Computed values

Task: estimate the DFT (r2SCAN) result for CaRhO3 (space group Pbam, #55).
Answer: calculated E_gap 0.00 eV

Task: estimate the py-sc-fermi, on r²SCAN's energies with HSE06's band edges result for CaSnGeO5 (space group C2/c, #15) (put: donor, on: anion, density: 20, kelvin: 300, level: hse06-edges, depth: 0.03) (remark: with a chosen level of 0.03 eV).
Answer: base-10 logarithm of the conduction-band electron concentration (cm⁻³) at T = 300 K 14.4 and E_CBM − E_F (T = 300 K) 0.26 eV

Q: What does DFT (r2SCAN) give for Pb2YSbO6 (space group R3, #146)?
A: The formation enthalpy is -2.06 eV per atom.

Q: What does r²SCAN+U give for Al2VO4 (space group P-4m2, #115)?
A: The formation enthalpy is -3.00 eV per atom.

Q: What does PBE0 give for LaNdO3 (space group Pna2_1, #33)?
A: The formation enthalpy is -3.47 eV per atom.

Q: What does DFT (r2SCAN) give for a (01-12)-oriented WPN surface (space group P3m1, #156) (remark: may be polar)?
A: The surface energy is 2.18 J/m^2.

Task: estimate the DFT (r2SCAN) result for MgAl3SnN5 (space group C222_1, #20).
Answer: B_0 179 GPa

Task: estimate the DFT (r2SCAN) result for La2Pd4Zn3 (space group Cmce).
Answer: B_0 99 GPa

Task: estimate the r²SCAN+U result for LiMg3NiO5 (space group Cm, #8).
Answer: G 118 GPa and Young's modulus (Y) 282 GPa

Q: What does DFT (r2SCAN) give for NaBa3SiS3 (space group I-43m, #217)?
A: The calculated smallest direct gap is 1.55 eV.

Q: What does DFT (r2SCAN) give for Ti2BN (space group Cmcm, #63)?
A: The G is 188 GPa and the Young's modulus (Y) is 450 GPa.

Task: estimate the DFT (r2SCAN) result for Hf3Ti3N5 (space group Cm, #8).
Answer: volume 11.5 Å3/atom